IrPtGeSi (space group Pmn21) by DFT (PBE) → formation energy per atom -0.53 eV per atom
BeCd4Zn3O8 (space group Pm) by PBE+D3 (remark: doubtful: it includes the strain energy of another functional's geometry) → formation energy per atom -1.28 eV per atom
NbWMo2 (space group Fm-3m) by DFT (PBEsol) → formation energy per atom -0.11 eV per atom
V3PdCu3Mg (space group P4mm) by SCAN (remark: doubtful: it includes the strain energy of another functional's geometry) → formation energy per atom 0.04 eV per atom
HfPtS4 (space group P2/m) by rev-vdW-DF2 → formation energy per atom -1.09 eV per atom
lithium arsenide (space group P63/mmc) by SCAN → formation energy per atom -0.80 eV per atom [lab value: formation enthalpy -340 kJ/mol]
ordered Ga0.5Al0.5N (space group R3m), R3m ordered phase, 25% dissimilar pairs by DFT (r2SCAN) → formation energy per atom -1.12 eV per atom
ordered In0.5Al0.5Sb (space group Pmc21) by DFT-LDA → formation energy per atom -0.12 eV per atom